DFT results

Task: estimate the LDA result for a neutral Rb self-interstitial (Rbᵢ) in Rb₂CdSn (#63) (32-atom cell, chemical potentials of the pure elements) (remark: doubtful: it includes the strain energy of another functional's geometry).
Answer: defect formation enthalpy ΔHf 0.5 eV